Calculated properties

alpha-magnesium antimonide was studied in PBE+D2 (remark: doubtful: it includes the strain energy of another functional's geometry), where its formation energy per atom equals -0.30 eV per atom. Experimentally, Mg3Sb2 (P-3m1) has a formation enthalpy of -0.591 eV/atom.
Within SevenNet-0 (machine-learned potential), trigonal Hf₂CN (P-3m1) is found to have a formation energy per atom of -1.35 eV per atom.